crystal, symmetry, system, theory, remark, result
AlNTi₂, P6₃/mmc, "Si diffusing by the vacancy mechanism, Al-site substitutional–vacancy pair, vacancy also on the Al site", RPBE on r²SCAN geometries, the same calculation in r2SCAN missed its lab check, Q at fixed vacancy concentration 0.60 eV
Ga-Zn-O in the amorphous phase (Ga:Zn at. ratio 2:1), -, "O atom (neighbours Ga at 1.79 Å (which has 3 O), Zn at 1.91 Å (4 O), Zn at 2.07 Å (4 O); 1.72 Å from the defect) at an O vacancy holding one H (charge 0; as H on metal; the missing O was bonded to 2 Ga and 1 Zn; nearest metals Zn at 1.6 Å, Ga at 1.9 Å, Ga at 2.2 Å, Zn at 3.3 Å and Zn at 3.6 Å)", DFT-r2SCAN, a learned potential made the glass; this form is never the stable one in HSE06, spin-up minus spin-down s-electron count in the atomic PAW sphere 0.004 electrons; spin-up minus spin-down p occupancy of the atom's PAW sphere 0.099 electrons
dissociative ionization of gas-phase AlHFCl by electron impact to give AlHCl⁺ + F + 2e⁻, -, -, B2GP-PLYP-D3(BJ)//ωB97X-D3(BJ), not checked against measurements, thermochemical threshold at 0 K 14.09 eV
"substrate-free ZrO₂ film with a thickness of 8 cation layers, cut parallel to the (110) plane of the polar Pca21 crystal", -, "polar axis along c, 3 O replaced by NH on each surface per 37 Å² cell", HSE06 on r²SCAN+rVV10 geometries, not checked against measurements; sensitive to the arrangement of H; the k-mesh can miss a band edge, ionisation potential referenced to the higher of the two faces' vacuum levels 5.93 eV; surface ionization potential on the side where the vacuum level lies lower 5.41 eV; electron affinity referenced to the higher of the slab's two vacuum levels 1.47 eV; χ (surface with lower E_vac) 0.94 eV; theoretical E_g (counting any surface states) 4.5 eV